r2SCAN gives an O atom (bonded to 1 In, 1 Ga and 1 Zn; 3.72 Å from the defect) at an O vacancy holding two H (charge +2; as one H on metal and a hydroxyl; the missing O was bonded to 1 In, 1 Ga and 2 Zn; nearest metals Ga at 1.9 Å, Zn at 2.1 Å, Zn at 2.5 Å, In at 2.6 Å and Ga at 3.5 Å) in InGaZnO₄ quenched into the amorphous state at 3 K ps⁻¹ (remark: not checked against measurements; a learned potential made the glass; includes a lasting rearrangement of the glass; without the cell's charged background, about 0.2 eV higher per unit of positive charge; with the core hole its sign may differ) an initial-state O 1s binding-energy shift (relative to its element's mean in the defect-free film) of -0.15 eV and an initial-state O 1s binding-energy shift (relative to the same atom without the defect) of 0.11 eV.